Compound & System & Theory & Remark & Thermodynamic transition level ε(+1/0) relative to the Ge valence band maximum [eV] & Thermodynamic transition level ε(0/-1) relative to the Ge valence band maximum [eV] \\
\hline
a Ge vacancy near the interface of GeO2 on Ge(001) & 7.9 Å into the Ge from interface 1, at a site bonded to 4 Ge & TASK & one site in one model; one charge is only metastable; not converged with the cell's size; the same calculation in HSE06 missed its lab check & -0.43 & -0.02 \\